Simulation summary

PW6B95-D3(BJ)//ωB97X-D3(BJ) gives a reaction intermediate of PtCl2(CO) + GeH4 → PtH(GeH3)Cl2(CO) (oxidative addition, gas phase) (singlet, with both the old and the new bonds) (remark: not checked against measurements) a ΔH(298 K) relative to separated reactants of -90.4 kJ mol⁻¹. HISS + one-dimensional multiphonon theory with HSE06 coupling gives a P atom occupying a Si lattice site next to a C vacancy defect in 4H-SiC (on the hexagonal site of Si and the quasi-cubic site of C, net spin 0 μB at charge +3 and 1 μB at charge +2, in a metastable form at charge +2) (remark: the pair isn't bound at some charges; the repulsion is overstated; such values missed their lab check badly, and real capture can be far faster) a σp (direct multiphonon, 300 K, q = +2) of 1.6e-19 cm².